Computed values

PET-MAD-S 1.6 (machine-learned potential) gives Al3GaAs2Sb2 in Pm a bulk elastic modulus of 58 GPa.

SevenNet-0 (machine-learned potential) gives As$_{\mathrm{Al}}^{0}$ in AlAs (aluminum arsenide) in Pa-3 (32-site supercell, μ_Al at the Al-rich limit) a formation energy of 1.48 eV.

rVV10 predicts that a (11-20) thin film of TiO (titanium oxide) (approximately 8 Å thick, with Co on the outermost Ti sites) has a net magnetization of 0.22 μB per atom.

PBE predicts that HfZrCN(11-20) in P3m1 (t$_{film}$ = 9.6 Å) (remark: doubtful: it includes the strain energy of another functional's geometry) has a γ$_{surf}$ of 2.80 J/m2.